DFT results

ordered ZnS0.5Se0.5 (R3m), S_i[0] defect, 28-atom supercell, referenced to the pure elements | DFT-PBEsol | formation energy: 1.82 eV